r2SCAN+rVV10 predicts that monoclinic CuSe$_2$O$_5$ [C2/c] has a mean vibrational wavenumber of the Cu sublattice of 198 cm⁻¹, a mean vibrational wavenumber of the Se sublattice of 253 cm⁻¹ and a mean vibrational wavenumber of the O sublattice of 432 cm⁻¹.